Crystal & Space group & Theory & Result \\
\hline
Ga$_{8}$Ir$_{4}$LaRu$_{4}$ & I4/mmm, no. 139 & DFT (r2SCAN) & formation enthalpy -0.50 eV atom⁻¹ \\
distorted infinite-layer CaFeO$_{2}$ & - & hybrid DFT (HSE06) & magnetization M 0.00 μB per atom \\